Computed values

Na3AgSn2O6 (No. 12), ion: O, by: vacancy, directions: 3 / a learned potential (on structures that it relaxed and DFT didn't) / Em(V_O) for 3D percolation (MLIP): 2.44 eV
BaSrV4N8 (P-31m) / DD-RSH-CAM with spin-orbit coupling / computed energy gap: 2.65 eV